Simulation summary

optB86b-vdW run on TaWS4 [P-6m2, No. 187] finished: formation energy = -1.00 eV per atom
HSE run on HfTeSe4 [P2/m] finished: computed least direct gap = 1.22 eV
r²SCAN run on Sr7Pb3N2 [Cmmm, No. 65] finished: shear modulus = 30 GPa, Young's modulus = 71 GPa
r²SCAN run on Sc2RuAu [Fm-3m, No. 225] finished: shear modulus = 34 GPa, Young's modulus = 94 GPa